First-principles data

Task: estimate the r2SCAN result for the Ge_Al-N_O complex in corundum (Al2O3) (C1-symmetric defect with net charge 0).
Answer: N–Ge bond length at the defect 1.786 Å and net μ_spin 0 μB